| crystal | symmetry | theory | direct–fundamental bandgap difference ΔE_g (PBEsol-1/2) [eV] |
|---|---|---|---|
| AgPt2Se3 | P-3m1 | PBEsol-1/2 | 0.13 |